Simulation summary

Crystal; Space group; Case; Method; Remark; Result
bare Ge(100) p(2×2) surface with tilted dimers; -; "surface Ge atom (bonded to 3 Ge, and to Cl of the adsorbate; 0.7 Å below the adsorbate-free surface's top heavy atom) beside intact adsorbed MoO2Cl2, surface concentration Γ = 0.78 nm⁻²"; HSE06 ΔSCF on r²SCAN+rVV10 geometries; "its lab check passed, but had no case like this; a 3p hole stands in for the 3d one"; "Ge 3d5/2 core-electron binding energy (CEBE) from the adsorbate-free substrate's vacuum level on a scale anchored to one measured line 34.29 eV; ΔEB(Ge 3d5/2) relative to the substrate line 0.47 eV"
amorphous SiOₓ with x = 1.5 (modelled as Si44O66); -; reaction Si-Si + HF → Si-F + H-Si of one molecule with one Si-Si bond, at one 2.33 Å bond picked as typical, with the attacked Si bonded to 1 O and 3 Si, and the leaving Si to 3 O and 1 Si at angles of 105°, 110° and 115° to the bond; rev-vdW-DF2 on r²SCAN+rVV10 geometries; "not checked against measurements; the glass is a bond-switching model"; E(pre-reaction complex) − E(empty glass) − E(free molecule) 0.08 eV
the reaction SiH3N(CH3)2* → N(CH3)2* + SiH3* on Si-terminated IrSi(011) (axes b < a < c) precovered with 3.8 PF3 per nm²; -; 1.57 nm² cell; r²SCAN+rVV10//rev-vdW-DF2; "the same calculation in rev-vdW-DF2 missed its lab check on clean surfaces' barriers; only an estimate, as no saddle converged"; "energy barrier for the surface reaction from the adsorbed initial state 1.66 eV; TS energy vs. gas-phase reactant 0.74 eV"
glassy Zn2SiO4; -; reaction Si-O + HF → Si-F + H-O of one molecule with one Si-O bond, at one 1.61 Å bond picked as typical, with the attacked Si bonded to 4 O, and the leaving O to 1 Si and 2 Zn at angles of 130° and 139° to the bond, in the product; r²SCAN+rVV10; "a learned potential made the glass; other bonds change too; the molecule splits at another bond first; the attacked bond doesn't fully break"; "QTAIM charge of the attacked Si center 3.24 e; Bader charge on the leaving O atom -1.45 e; QTAIM charge of the molecule's F atom -0.85 e; net atomic charge of the transferred H from Bader analysis 0.65 e"
anatase O2Ti; -; Sn substituting for Ti (Sn_Ti), charge +1, spin 1/2, about C2v symmetry, nucleus: O with 3 Ti at 1.92 to 1.99 Å, 2.71 Å from the atom with the most spin, mean of 4 alike; r²SCAN on HSE06 geometries; the sign means little, as η is near 1; ¹⁷O NQCC 1.10 MHz
atomic H adsorbed on Si-terminated tetragonal MoSi2(112) precovered with 9.7 Si per nm²; -; 1.24 nm² cell; rev-vdW-DF2; "this method missed its lab check on clean surfaces; the surface itself rearranges; the layer has a lower arrangement that the search missed"; "E_form (ref. H2(g)) -0.49 eV; change in E_ads with respect to the pristine surface (positive = less strongly bound) 0.03 eV"
the gas-phase reaction Al(NH2)(NMe2)2 → Al(NH2)(NMe2) + NMe2; -; -; a collision-limit estimate on r²SCAN-D4//PBE0-D3(BJ); not checked against measurements; "log10(k∞,max/s⁻¹) at 200 °C -18.6; log10(k∞,max/s⁻¹) at 300 °C -11.9; log10(k∞,max/s⁻¹) at 400 °C -7.2"
free-standing (110) slab of tetragonal (P42/nmc) Hf0.5Zr0.5O2 with 6 cation layers; -; indexed using lattice parameters 3.6, 3.6 and 5.2 Å, Hf planes alternating with Zr planes, 2 additional peroxidic O per 26 Å² on each of the two surfaces; HSE06 on r²SCAN+rVV10 geometries; "not checked against measurements; it may have no barrier to the lower form; only metastable; the k-mesh can miss a band edge"; χ (bulk CBM, two-surface average) 4.52 eV
W; Im-3m; in shear on (110) along [1-10], other stresses relaxed; DFT-PBEsol; the same calculation in r2SCAN missed its lab check; ideal shear strength (first maximum of the true stress) 19.6 GPa
clean Si(001)-(2×1) apart from the reaction site; -; "reaction BCl* → B* + Cl* (decomposition of an adsorbed fragment; the group's Cl moves to a surface Si atom that is two bonds from its site) bridging the two atoms of one dimer (Si and Si), surface cell area 2.36 nm²"; rev-vdW-DF2//r²SCAN+rVV10; not checked against measurements; reaction energy 0.53 eV
RuAl (CsCl prototype) with Al replaced by Co at the Σ5 [001](310) STGB; -; segregant areal density 3.55 nm^-2; DFT (LDA); -; m_Co, magnetic moment of the Co solute 0.96 μB
CH2NH(ads) on NiSi2(111) with Si termination; -; -; RPBE//rev-vdW-DF2; the same calculation in rev-vdW-DF2 missed its lab check on binding energies; "harmonic free energy of adsorption at 10 Pa and 200 °C 0.52 eV; harmonic free energy of adsorption at 10 Pa and 300 °C 0.78 eV; harmonic free energy of adsorption at 10 Pa and 400 °C 1.04 eV"
gaseous HfF4(NCMe); -; name: (acetonitrile)tetrafluorohafnium; ωB97X-D3(BJ); -; "Hf–F distance (center to ligand) 1.924 angstrom; hafnium–nitrogen distance 2.412 angstrom; θ_min(F–Hf–F) 99 °; ∠(F–Hf–F)_max 118 °; θ_min(F–Hf–N) 80 °; widest F–Hf–N angle 179 °"
wz-GaN with a cation-site B concentration of 8.33%; -; (0001) film with εxx = εyy = +3% in the film plane, one Ga44B4N48 SQS supercell, all dipoles reversed together via the layered hexagonal structure; DFT-PBEsol; "the same calculation in r2SCAN+rVV10 missed its lab check; real films switch at far lower fields"; "Ec,int from the path's maximum slope, forward direction 33.9 MV/cm; Ec,int from the path's maximum slope, backward direction 33.9 MV/cm"
aqueous conversion of [SnCl2(H2O)2] (seesaw, singlet) to [SnCl2(H2O)] (trigonal pyramidal, singlet); -; balancing H2O in the liquid state; r²SCAN-D4/SMD//B3LYP-D4 with no outer waters; not checked against measurements; standard Gibbs free energy change at 25 °C -1.3 kJ mol⁻¹
α-Al2O3(0001) following HF adsorption on the bare surface to θ = 2.9 nm⁻²; -; surface unit cell of 1.37 nm²; r²SCAN+rVV10; from a provisional projection; "avg. ICOHP (O–Al back bonds, intact), before modification, surface O binding 1 added H -5.83 eV; mean ICOHP of the intact O–Al back bonds after modification, for surface O bonded to 1 added H -4.11 eV"
monoclinic (P21/c) HfO2 with Ta on 12.5% of the cation sites and compensating vacancies on 3.12% of the cation sites; -; stress-free, one quasi-random Hf27Ta4O64 cell; DFT (LDA); -; "tr(ε^S)/3 (static, relative) 18.1; lowest principal low-frequency permittivity at constant strain, electronic plus ionic 14.8; intermediate principal static dielectric constant at constant strain 19.0; largest eigenvalue of the static dielectric tensor at fixed strain 20.4"
amorphous In-Ga-Zn oxide (In:Ga:Zn = 1:3:6); -; Zn atom (bonded to 4 O at 2.01 to 2.05 Å), defect-free, quenched sample 2; LAK on r²SCAN geometries; "such values missed their lab check; a learned potential made the glass; the sign means little, as η is near 1"; ⁶⁷Zn NQCC (C_Q) -15.4 MHz
amorphous InGaZnO4 bearing 6.9 OH groups per square nanometer; -; Mg atom (bonded to 6 C, and to 2 O of the surface) of intact adsorbed MgCp2, surface concentration Γ = 0.86 nm⁻²; HSE06 ΔSCF on r²SCAN+rVV10 geometries; "not checked against measurements; one small patch, and a learned potential made the glass; the surface is metastable, as it has a lower form; partly dissociated, with a bond stretched by over 18%; a bond of the surface opens"; core-level Mg 2p3/2 binding-energy shift (relative to Mg bonded to 10 C in gaseous MgCp2) -1.24 eV
tetragonal Al3Zr; I4/mmm, No. 139; Zr-on-Al antisite defect (Zr_Al), Wyckoff position 4c (Al), D0_23 phase; RPBE + defect scattering theory; not checked against measurements; direction-averaged residual resistivity per atomic percent in the dilute limit 50.8 μΩ cm per at.%
bare Mo(110) surface; -; reaction BuSH → C4H9S* + H* (BuSH = butanethiol), 1.12 nm² surface unit cell; r²SCAN+rVV10; -; "q_Bader of the reacting S atom at the transition state -0.35 e; q_Bader of the reacting H atom at the transition state -0.05 e"
capture of a free electron by vapor-phase Ru(NH2)2 with dissociation to Ru(NH2)⁻ + NH2; -; -; PBE0-D3(BJ)//ωB97X-D3(BJ); "not checked against measurements; a ground state's spin is unsure"; 0 K thermochemical threshold energy 2.40 eV
Ru(10-10) slab with a single Br-for-Ru substitution at 3.0 Å depth; -; -; RPBE on rescaled rev-vdW-DF2 geometries; the same calculation in rev-vdW-DF2 missed its lab check on pure metals; "substitutional formation energy E_f (μ_Br from gaseous HBr minus 1/2 H2, μ_Ru from bulk solid Ru) 4.82 eV; segregation energy E_seg with respect to the same type of site at a depth of 4.6 Å (negative if this site is favoured) -0.02 eV"
tetragonal HfO4Si; I41/amd, No. 141; Si-on-Hf antisite defect (Si_Hf), charge +1, spin 1/2, about C1 symmetry, nucleus: O with 2 Si at 1.69 to 1.79 Å and 1 Hf at 2.52 Å, 2.64 Å from the atom with the most spin; PBEsol on HSE06 geometries; a lower, rearranged state exists; "a_iso(¹⁷O) -5.55 MHz; anisotropic ¹⁷O hyperfine coupling constant b (A∥ = a + 2b) -4.67 MHz; ¹⁷O NQCC -5.99 MHz; integrated spin magnetization in the atom's Voronoi volume 0.028 electrons"
gas-phase reaction Si3H8 + H2O → SiH2(SiH3)(OH) + SiH4; -; -; ωB97M(2)//PBE0-D3(BJ); "not checked against measurements; the barrier from the reactants' complex may be much higher"; apparent enthalpy barrier of the single step at 298 K, relative to infinitely separated reactants 166.9 kJ mol⁻¹
monoclinic HfO2; -; N substituting for O (N_O), O site type: 4 × Hf at mean 2.20 Å, spin polarization 1 μB at q = 0 and 0 μB at q = -1, metastable minimum used for q = 0; HISS; "one charge is never the lowest (negative U); such values missed their lab check"; full width at half maximum of the emission band at 0 K for electron capture at charge 0 0.56 eV
amorphous Al2O3 on amorphous InGaZnO4; -; "O atom (bonded to 3 Al at 1.79 to 1.82 Å; 4.4 Å from the defect's centre; 0.8 Å into the amorphous Al2O3 from the interface) at an O vacancy (charge 0; 5.1 Å into the amorphous Al2O3 from the interface) in a stack"; DFT-HSE06; one small model of the interface; q_IAO(O) in the ground state -0.90 e
amorphous Ga-Zn oxide (Ga:Zn = 1:2); -; "Ga atom (neighbours O at 1.81, 1.86, 1.88 and 1.91 Å; nearest metal Zn at 2.84 Å; 4.48 Å from the defect) at an O vacancy (charge +1; the missing O was bonded to 2 Ga and 1 Zn; nearest metals Ga at 1.7 Å, Zn at 1.9 Å, Zn at 2.5 Å, Ga at 3.2 Å and Zn at 3.6 Å)"; DFT-r2SCAN; "not checked against measurements; a learned potential made the glass; this method's Ga and In couplings were 30 to 70% too small in two measured radicals; the isotropic part lacks core polarization; this form is never the stable one in HSE06"; "Ga-69 isotropic HFCC 40.6 MHz; smallest-magnitude principal value of the ⁶⁹Ga hyperfine tensor 38.8 MHz; intermediate-magnitude principal value of the ⁶⁹Ga hyperfine tensor 39.2 MHz; largest-magnitude principal value of the ⁶⁹Ga hyperfine tensor 43.8 MHz"
CoSi2; -; A-type step on the (111) surface, fluorite-type, stepped (223) surface, no reconstruction, full Si-Co-Si terrace termination, terrace width = 15.2 Å, step height = 1 layer, minimum-energy edge (PBEsol, mid-range μ), CN_min = 5 (Si), Si excess = 1 per period vs bulk + terraces, values for Si with CN = 5 (r_cut = 2.76 Å); DFT-PBEsol; -; "outward relaxation perpendicular to the vicinal surface relative to the bulk-terminated position -0.20 angstrom; mean bond strain with respect to the bulk crystal -3.5 %"
orthorhombic IrSiTa; Pnma, No. 62; DFT-r2SCAN optimised structure, b0 < a0 < c0; PBEsol + Boltzmann transport with a constant relaxation time; "the same calculation in r2SCAN missed its lab check on Hall coefficients for a constant mean free path; a component's sign depends on the scattering that is assumed"; "ordinary low-field Hall coefficient RH for B ∥ a at 295 K (negative for electrons) -4.55 ×10⁻¹⁰ m³/C; ordinary Hall coefficient for B ∥ b and ωcτ ≪ 1 at 295 K (RH < 0 for electrons) 0.759 ×10⁻¹⁰ m³/C; RH (ordinary, B → 0, B ∥ c, T = 295 K, negative if electron-like) -19.1 ×10⁻¹⁰ m³/C; orientationally averaged weak-field ordinary Hall coefficient at 295 K -7.63 ×10⁻¹⁰ m³/C"
oxygen vacancy in amorphous In–Ga–Zn–O (In:Ga:Zn = 2:1:2); -; averaged over sites; HISS; "a learned potential made the glass; leaves out levels buried in the valence band, so may be too shallow; some of its traps are shallow in r2SCAN, and may ionise in a larger cell"; occupied Kohn-Sham defect level with respect to the conduction band edge, charge 0 -1.70 eV
one Ca atom on free-standing monolayer h-BN with a four-atom hole (one N and its three neighbours); -; -; rev-vdW-DF2 on r²SCAN+rVV10 geometries; the same calculation in r2SCAN+rVV10 missed its lab check; "binding energy at the global-minimum site with respect to the free atom, positive if bound 7.98 eV; energy of the lowest-energy site referenced to the adatom on the pristine sheet -7.77 eV"